| formula | system | method | remark | energy of the transition state relative to the neutral passivated site alone and a hole at the valence edge of Si [eV] | energy of the final state relative to the neutral passivated site alone and a hole at the valence edge of Si [eV] |
|---|---|---|---|---|---|
| SiO2/Si(001) (model 3) | Si dangling bond (backed by three Si, a model of the Pb1 centre) near the interface, 1.0 Å into the Si from interface 1, total charge +1, reaction: Si-H → bare Si + H in a nearby bond | HSE | one path at one site in one model; this method missed its lab check | 2.20 | 1.68 |
| Si dangling bond back-bonded to two Si and one O near the HfO2/Si(001) interface | 0.6 Å into the Si from interface 2, the lower (001) face of Si against HfO2, total charge +1, reaction: Si-H → bare Si + H in a nearby bond | HISS | one path at one site in one model; the same calculation in HSE06 missed its lab check | 2.24 | 1.51 |